Simulation summary

Calculations on a substitutional aluminum impurity at the titanium site (Al_Ti) in LiTiF₅ (C2/c) (Δμ at the growth limit of lowest defect ΔH_f) with r2SCAN with HSE06 band edges (remark: further charges may be stable) yield a formation energy (charge 0, Fermi level at VBM) of 0.78 eV and a formation energy (charge -1, Fermi level at VBM) of 4.20 eV. Calculations on Cl on O's site in Sn5W8O22 (P63/m) (site 2a at 0 0 0.25, in the growth that favours it most) with r2SCAN with HSE06 band edges (remark: further charges may be stable) yield a formation energy (charge +1, Fermi level at VBM) of -0.47 eV.